Calculated properties

sodium manganese sulfide Na2MnS2 (Ibam, #72) by r²SCAN+rVV10 (remark: without scattering by spins) -> lattice thermal conductivity along the a axis at 300 K from the Boltzmann transport equation with r2SCAN 2.37 W/m-K, component of the lattice thermal conductivity tensor along b at 300 K (DFT-r2SCAN, BTE) 1.52 W/m-K, lattice thermal conductivity κL in the c direction at 300 K from the phonon BTE with the r2SCAN functional 2.21 W/m-K, direction-averaged phonon thermal conductivity of the isotopically pure crystal at 300 K from the Boltzmann transport equation with r2SCAN 2.04 W/m-K, largest eigenvalue of κ_lat (r2SCAN, phonon BTE, T = 300 K) 2.37 W/m-K